Simulation summary

formula; case; functional; remark; mean separation of the defect's silicon atom from 4 neighbouring oxygen atoms [angstrom]
ZnO; pair made of an Ag dopant on a Zn site and a Si dopant on a Zn site, q = +2, point group C1; PBEsol at r2SCAN's lattice; -; 1.672
bixbyite In2O3; pair made of a Si dopant on an In site and a Zn dopant on an In site, q = 0, point group C1; HSE06 at r2SCAN's lattice; the structure may be metastable in r2SCAN; 1.683